We ran SevenNet-l3i5 (machine-learned potential) on InGaAl2N4 (I-4) and found that its formation enthalpy is -0.80 eV per atom.

When the (11-20) surface of Sc2CO (P-6m2) (3.8 Å film) is calculated with DFT-PBE, the valence band maximum below the vacuum level is 2.77 eV.

When the (10-10) surface of wurtzite InN (P63mc) (12.3 Å film) is calculated with SevenNet-l3i5+D3(BJ) (machine-learned potential), the surface energy per unit area is 1.45 J/m².

When Cd2Zn2TeSe3 (R3m) is calculated with Stillinger-Weber (force field) (remark: doubtful: the cell and its end members may not have kept one structure), the enthalpy of mixing ΔH_mix from the R3m end members CdZnSe2 and CdZnTe2 is -3.749 meV/atom.

We ran PET-MAD-S 1.6 (machine-learned potential) on Sn3PbSe4 (Pm-3m) and found that its bulk modulus B_0 is 49 GPa.

We ran rev-vdW-DF2 on a free-standing 2D crystal of MnTiI6 (R3) (2 layers) and found that its net spin moment is 0.62 μB per atom.

When zincblende AlP (F-43m) is calculated with DFT (LDA), the mean atomic volume is 20.2 A^3/atom.

When the MoPt2(010) surface (Immm) (5.9 Å film) is calculated with DFT-PBE, the electron work function is 4.76 eV.